Simulation summary

r2SCAN+rVV10 run on Ba6AsSe2Br3 in C2/m finished: 5p-projected electron count per Ba site in the occupied bands = 5.9, occupied Ba 5p band centre relative to E_F = -14.84 eV, 4s-projected electron count per As site in the occupied bands = 1.8, occupied As 4s band centre relative to E_F = -10.17 eV, 4p-projected electron count per As site in the occupied bands = 5.0, occupied As 4p band centre relative to E_F = -2.27 eV
r2SCAN+rVV10 run on CaMnTe2 in P-3m1 finished: band gap pressure coefficient = -57.2 meV/GPa, calculated ∂E_g/∂(ln V) = 2.76 eV, calculated direct band gap deformation potential ∂E_g,dir/∂ln V = 2.55 eV, d ln μ/d ln V of the magnetic moment μ = 0.14, bulk modulus B = 48.3 GPa
r2SCAN shifted to the HSE06 gap run on gamma-phosphorus(V) nitride in Imm2 finished: static index of refraction (electronic only) = 2.15, ε_∞ = 4.63, n at 589 nm = 2.19, long-wavelength Δn = 0.118, optical anisotropy Δn (589 nm) = 0.120, Abbe no. = 43
r2SCAN run on TiPdZn in Ama2 finished: plasma energy = 2.56 eV, v_F,rms = 3.01 ×10⁵ m/s, ρ_0 × λ = 23.1 ×10⁻¹⁶ Ω m², minimum plasma energy ħω_p = 1.74 eV, plasma frequency along the direction where it is highest = 3.29 eV, ρλ product along the best axis = 14.5 ×10⁻¹⁶ Ω m²
r2SCAN+rVV10 shifted to the HSE06 gap run on C16H16N4O6S2 in P-1 finished: direct absorption edge (α = 1 μm⁻¹) = 3.91 eV, calculated E_onset − E_g = 0.16 eV, direct absorption edge (α = 10 μm⁻¹) = 3.93 eV, 589 nm absorption coefficient due to k-conserving transitions = 0.00 per μm, photovoltaic efficiency limit of a 0.5 μm film from direct optical transitions = 0.1 %
r2SCAN shifted to the HSE06 gap run on K3Ba2PaO6 in C2/m finished: direct absorption edge (α = 1 μm⁻¹) = 5.05 eV, calculated E_onset − E_g = 0.17 eV, direct absorption edge (α = 10 μm⁻¹) = 5.76 eV, 589 nm absorption coefficient due to k-conserving transitions = 0.00 per μm, photovoltaic efficiency limit of a 0.5 μm film from direct optical transitions = 0.0 %
r2SCAN run on LaCeAg2O2Se2 in P4mm finished: calculated bandgap = 0.2 eV
r2SCAN run on RbCaCuH4 in P2_1/m finished: 4p-projected electron count per Rb site in the occupied bands = 6.0, centroid of the occupied Rb 4p PDOS (E_VBM = 0) = -11.16 eV, 3d-projected electron count per Cu site in the occupied bands = 9.8, centroid of the occupied Cu 3d PDOS (E_VBM = 0) = -1.77 eV, 1s-projected electron count per H site in the occupied bands = 1.5, centroid of the occupied H 1s PDOS (E_VBM = 0) = -2.85 eV
HSE06 run on NaAgFeF6 in P4_2nm finished: calculated bandgap = 2.0 eV
r2SCAN run on L12 Pt3Ag in Pm-3m finished: intensity reflection coefficient at 450 nm = 69 %, intensity reflection coefficient at 550 nm = 70 %, intensity reflection coefficient at 633 nm = 75 %, intensity reflection coefficient at 650 nm = 75 %
r2SCAN run on Ni3SnSe4 in C2 finished: magnetic moment = 0.0 Bohr magnetons per atom
r2SCAN run on BaAu2ZnIn in I-4m2 finished: B_0 = 62 GPa